| Crystal | Symmetry | System | Functional | Remark | Result | experiment |
|---|---|---|---|---|---|---|
| PbCdSn2Te4 | P2/m | - | r²SCAN | - | lattice constant a 7.734 Å; lattice constant b 4.499 Å; lattice constant c 7.787 Å | - |
| orthorhombic ordered GaP₀.₄Sb₀.₆ | Imm2 | (100) surface, 4.1 Å thick film | r²SCAN | - | ionization potential 5.32 eV | - |
| orthorhombic CuCrO₂ | Cmcm | neutral O monovacancy (V(O)), simulation box of 32 atoms | r²SCAN | - | calculated widest gap near the Fermi level 1.482 eV; calculated gap between filled and empty levels 1.482 eV | undoped CuCrO2 (R-3m): band gap 3.2 eV |
| CsVMo₂O₈ | - | (101̄0) surface slab, ~15 Å thick, outermost Mo replaced by Cr | HISS | - | largest spin moment on one atom 1.581 μB | - |
| tetragonal AuSnSb₂ | I4̄2d | - | HSE06 | - | density of states within about 0.2 eV of the Fermi level 0.457 states/eV per atom | - |
| orthorhombic Mg₂ZnS₂Se | Cmc2₁ | (100) surface, 11.9 Å thick film | HISS | - | calculated smallest direct gap 4.307 eV | - |
| Zr3TiSe8 | R-3m | - | rVV10 | - | bulk modulus 34 GPa | - |
| tetragonal Ta₂Mn | I4/mmm | (001) surface, 4.8 Å thick film | r2SCAN+rVV10 | - | net magnetic moment 0.26 μB per atom | - |
| SnGe3O8 | C2 | Bi substituting for Ge (site 2 of 2), 1 in 6 | PBEsol | - | net spin moment of the cell 1 μB; largest spin moment on one atom 0.251 μB | - |
| tetragonal Ta₈Nb | I4/mmm | (110) surface, 7.0 Å thick film | mBEEF | doubtful: it includes the strain energy of another functional's geometry | surface energy 2.49 J/m² | - |
| triclinic ordered Mg₀.₇₅Zn₀.₂₅Ga | P1̄ | neutral antisite Zn on the Ga sublattice (Zn(Ga)), simulation box of 32 atoms | r2SCAN-L | - | density of states within about 0.4 eV of the Fermi level 0.342 states/eV per atom | - |
| trigonal Rb₂OsF₆ | P3̄m1 | neutral interstitial F (Fᵢ), simulation box of 27 atoms | PBEsol | - | density of states within about 0.4 eV of the Fermi level 0.417 states/eV per atom; spin polarisation near the Fermi level -84.48 %; net spin moment of the cell 5 μB; largest spin moment on one atom 1.212 μB | - |
| LaYGeSe | R3m | (11-20) surface, 8.4 Å film | r²SCAN | - | surface energy 1.16 J/m² | - |
| monoclinic ZrSnO₄ | C2/c | - | r2SCAN+rVV10 | - | formation energy -2.82 eV per atom | - |
| monoclinic CuAlSeTe | Cc | (010) surface, 4.1 Å thick film | PBEsol | - | electron affinity 3.51 eV | - |
| Nb4CrFeB4 | P4/m | - | r²SCAN | - | bulk modulus 257 GPa | - |
| B20 PtAl | P213 | Ge substituting for Al, 1 in 16 | PBEsol | - | substitution energy 1.37 eV | - |
| monoclinic WPt₃Ni | C2/c | (110) surface, 8.4 Å thick film | r²SCAN | - | mean distance to the nearest neighbour 2.564 Å; distance between the film's outermost nuclei 7.857 Å; shortest distance between two atoms 2.486 Å | - |
| trigonal Ti₂W | P3̄m1 | neutral antisite Ti on the W sublattice (Ti(W)), in the titanium-rich limit, using a cell of 27 atoms | PET-OMAD-S (machine-learned potential) | - | formation energy 0.37 eV | - |
| tetragonal Pt₄AuCu | P4/mmm | neutral antisite Au on the Pt sublattice (Au(Pt)) (next to 4 Cu and 8 Pt), simulation box of 24 atoms | r²SCAN | - | density of states within about 0.4 eV of the Fermi level 0.966 states/eV per atom | - |
| MoCuAl4 | P4/mmm | - | r²SCAN | - | lattice constant a 3.953 Å; lattice constant c 6.535 Å; density 4.349 g/cm³; mean distance to the nearest neighbour 2.514 Å; shortest distance between two atoms 2.488 Å | - |
| hexagonal Ta₂Mn₃Si | P6₃/mmc | (101̄0) surface, 8.3 Å thick film | HISS | doubtful: the cells may be in different spin or electronic states, so their differences needn't come from the stated change | net magnetic moment 1.26 μB per atom | - |
| monoclinic MnTe₂S₆ | C2/m | neutral antisite Mn on the Te sublattice (Mn(Te)), 27-atom supercell, referenced to the pure elements | r2SCAN+rVV10 | - | formation energy -2.21 eV | - |
| trigonal Fr₂LiAlF₆ | P3̄m1 | neutral interstitial F (Fᵢ), simulation box of 30 atoms | r2SCAN+D4 | - | net spin moment of the cell 1 μB; largest spin moment on one atom 0.626 μB | - |
| rhombohedral RbNbCl₆ | R3̄ | (112̄0) surface, 14.1 Å thick film | PET-OMAD-S (machine-learned potential) | - | surface energy 0.03 J/m² | - |
| monoclinic Sr₃NiAu | C2/m | - | r²SCAN | - | volume 34.8 Å³ per atom | - |
| tetragonal Ti₄Co₅Cu | P4/mmm | (110) surface, 8.4 Å thick film | r2SCAN+rVV10 | doubtful: it includes the strain energy of another functional's geometry | surface energy 2.30 J/m² | - |
| SrV2O6 | C2/m | (110) surface, 6.7 Å film | HSE06 | doubtful: the cells may differ in a second way, such as a distortion that only some of them made, so their differences needn't come from the stated change | electron affinity 3.64 eV | - |
| tetragonal Ge | P4₃2₁2 | (100) surface, 11.9 Å layer with hydrogen surface passivation | PBEsol | - | calculated smallest direct gap 0.937 eV | - |
| Mg3ZnTe4 | Cm | - | HSEsol | - | calculated band gap 2.50 eV | - |
| wolframite-type MgMoO4 | P2/c | (001) surface, 9.8 Å film | PBEsol | - | ionization potential 7.93 eV | - |
| tetragonal PtGaSi | P4/nmm | neutral antisite Pt on the Si sublattice (Pt(Si)), 24-atom supercell, referenced to the pure elements | HSE06 | doubtful: it includes the strain energy of another functional's geometry | formation energy 0.91 eV | - |